Calculated properties

CuMg2V2O8 (10-1) surface (space group P2_1/c), outermost layer O, subsurface O and O, from the bulk band edges
functional: HSE06 hybrid DFT
ionization potential: 8.59 eV